Computed values

When an N atom (in C2H7N, which has no bond to the surface; bonded to H and 2 C; accepting an H bond from O, donating an H bond to O) of reacted Hf(NMe2)4 (split into C6H19HfN3 (with H from the slab, on Hf and O) and C2H7N (with H from the slab, with no bond to the surface)) on hydroxylated m-HfO₂(-111) surface with terminal OH, bridging OH and H₂O coverages of 2.3, 2.3 and 2.3 nm⁻² (adsorbed at an areal density of 0.76/nm²) is calculated with r2SCAN on r2SCAN+rVV10 geometries (remark: other products may be lower), the Bader atomic charge q(N) in the electronic ground state is -1.17 e, the QTAIM charge of N in the presence of the core hole, including the hole's charge is -1.19 e and the Bader electrons gained by the adsorbate upon core-hole creation (overestimates the charge transfer) is 0.17.